First-principles data

When Hf7TaC8 (Fm-3m) is calculated with r2SCAN, the elongation of the equilibrium shape is 1, the flatness of the equilibrium shape is 1, the share of the equilibrium shape on its main form of face is 100 %, the mean surface energy of the equilibrium shape is 1.822 J/m², the formation energy of a 5 nm particle is -0.852 eV per atom and the sphericity of the equilibrium shape is 0.81.
When Ba3Co10O17 (R-3m) is calculated with r2SCAN, the elongation of the equilibrium shape is 1, the flatness of the equilibrium shape is 1.48, the mean surface energy of the equilibrium shape is 1.07 J/m² and the formation energy of a 5 nm particle is -1.557 eV per atom.